Simulation summary

[PBEsol+DMFT at 600 K with a fixed double counting, paramagnetic] B20 chromium monosilicide, double counting: fixed, bands: pbesol, kelvin: 600: DMFT gap in the paramagnetic phase = 0.0 eV, DMFT mass enhancement 1/Z = 1.80, γ per formula unit (DMFT) = 11.5 mJ/(mol K²), largest persistent on-site moment along one axis in the paramagnetic DMFT solution = 0.80 μ_B, largest equal-time local moment along one axis in DMFT = 2.11 μ_B [observed: CrSi (P213): band gap = 0 eV (metallic, no gap)]
[r2SCAN+rVV10] InZnTe in P-3m1, #164: total magnetic moment per atom = 0.00 Bohr magnetons per atom
[DFT-r2SCAN] RuMnBaH6 in Cc, #9: maximum local moment m_max = 3.70 μ_B, saturation magnetisation μ_0M_s = 0.00 T, energetic preference for ferromagnetism over the lowest-lying alternative ordering = -33 meV per magnetic atom
[r2SCAN+rVV10] Ir2SiO7 in R-3m: E_form = -1.21 eV per atom
[DFT-r2SCAN] Sm3YS4 in Pm-3m: calculated density = 6.20 g/cm3, energy relative to the most stable decomposition products = 13 meV/atom, density of states at the Fermi energy = 0.46 per eV per atom
[DFT-r2SCAN] Ir2NiCo in I-4m2, #119, (112) slab: work function = 5.27 eV
[DFT-r2SCAN] Sc3MgGeN5 in P3m1, #156: total magnetic moment per atom = 0.00 Bohr magnetons per atom
[DFT-r2SCAN] RuIn2BaO6 in C2/m, #12 (remark: the magnetic order is undecided): maximum local moment m_max = 1.20 μ_B, saturation magnetisation μ_0M_s = 0.14 T, energetic preference for ferromagnetism over the lowest-lying alternative ordering = 0.0 meV per magnetic atom